First-principles data

| Crystal | Symmetry | Case | Method | Remark | Formation enthalpy [eV] |
|---|---|---|---|---|---|
| ScGe2SbTe5 | P3m1 | neutral tellurium vacancy defect (next to 3 Sc), 36-atom cell, chemical potentials of the pure elements | DFT-LDA | doubtful: it includes the strain energy of another functional's geometry | 3.40 |
| TiMoSe2Te2 | P3m1 | neutral selenium-on-tellurium antisite defect (next to 3 Mo), 24-atom cell, chemical potentials of the pure elements | DFT-LDA | doubtful: it includes the strain energy of another functional's geometry | -0.53 |
| rutile GeO2 | P42/mnm | neutral oxygen vacancy defect, 24-atom simulation cell, Ge-rich chemical potentials | DFT-LDA | doubtful: it includes the strain energy of another functional's geometry | 2.12 |
| GeSi8C3 | Cm | neutral carbon vacancy defect (site 2 of 3), 36-atom cell, chemical potentials of the pure elements | SCAN | doubtful: it includes the strain energy of another functional's geometry | 1.37 |
| In2MnFeO6 | P-6m2 | neutral oxygen vacancy defect (next to 3 Fe), 30-atom cell, chemical potentials of the pure elements | GGA-PBEsol | - | 2.83 |
| zircon-type BNbO4 | - | neutral oxygen self-interstitial, 36-atom cell, chemical potentials of the pure elements | GGA-PBEsol | - | 3.09 |
| BiCu | P63/mmc | neutral Bi-on-Cu antisite, 32-atom cell, Bi-rich | MACE-MPA-0 (machine-learned potential) | - | 1.14 |
| cubic Laves phase ZrMn2 | - | neutral manganese-on-zirconium antisite defect, 24-atom simulation cell, Zr-rich chemical potentials | GGA-PBEsol | - | 1.59 |
| Pb3C2Ge | P3m1 | neutral Ge vacancy, 24-atom cell, from the pure elements | PBEsol+D3(BJ) | doubtful: it includes the strain energy of another functional's geometry | -0.87 |
| GaAl3N4 | P3m1 | neutral Ga interstitial, under +3% of biaxial strain in the (0001) plane, 32-atom cell, from the pure elements | DFT-LDA | doubtful: it includes the strain energy of another functional's geometry | 7.98 |
| ordered AlAs0.5P0.5 | P-4m2 | neutral arsenic vacancy defect, 32-atom cell, chemical potentials of the pure elements | SevenNet-l3i5+D3(BJ) (machine-learned potential) | - | 3.62 |
| NaLiI6O16 | P-4 | neutral O vacancy (site 4 of 4), 24-atom cell, from the pure elements | r²SCAN | doubtful: it includes the strain energy of another functional's geometry | 2.06 |
| ZnCdAl4O8 | F-43m | neutral cadmium-on-aluminum antisite defect, 28-atom cell, chemical potentials of the pure elements | GGA-PBEsol | doubtful | 7.32 |
| InAlSb2 | R3m | neutral In vacancy, 28-atom cell, from the pure elements | r²SCAN | doubtful: it includes the strain energy of another functional's geometry | 2.56 |
| Zr2Fe | I4/mcm | neutral Fe vacancy, 24-atom cell, Zr-rich | GGA-PBEsol | - | 1.21 |
| ordered Sn0.5Ge0.5O2 | Cmmm | neutral germanium vacancy defect, 24-atom cell, chemical potentials of the pure elements | SevenNet-l3i5 (machine-learned potential) | - | 11.06 |
| Mg3ICl5 | P31m | neutral magnesium-on-chlorine antisite defect (site 1 of 2), 27-atom cell, chemical potentials of the pure elements | PET-OMat-S+D3(BJ) (machine-learned potential) | - | 5.21 |
| ZrTi3Te4P2 | - | neutral titanium vacancy defect (site 3 of 3) in a sheet, 20-atom cell, chemical potentials of the pure elements | GGA-PBEsol | - | 3.76 |
| NaCuSe | P4/nmm | neutral sodium vacancy defect, 24-atom cell, chemical potentials of the pure elements | GGA-PBE | doubtful: it includes the strain energy of another functional's geometry | 1.19 |
| Sn2PtS3Se3 | Cm | neutral platinum vacancy defect, 36-atom cell, chemical potentials of the pure elements | r²SCAN | doubtful: it includes the strain energy of another functional's geometry | 5.31 |
| ScAl2N3 | P-3m1 | neutral hydrogen in an interstitial position, 36-atom cell, chemical potentials of the pure elements | DFT-LDA | doubtful: it includes the strain energy of another functional's geometry | 1.44 |
| Hf2SSe2Te | P3m1 | neutral selenium-on-tellurium antisite defect, 24-atom cell, chemical potentials of the pure elements | RPBE | doubtful: it includes the strain energy of another functional's geometry | -0.94 |
| Bi2Te3 | R-3m | neutral bismuth self-interstitial, 35-atom supercell at -2.25% equibiaxial strain parallel to (0001), Bi-rich growth conditions | PET-OMat-S+D3(BJ) (machine-learned potential) | - | 2.14 |
| CuPt-ordered GaAs0.5Sb0.5 | R3m | neutral arsenic-on-antimony antisite defect, 28-atom cell, chemical potentials of the pure elements | SevenNet-0 (machine-learned potential) | - | -0.45 |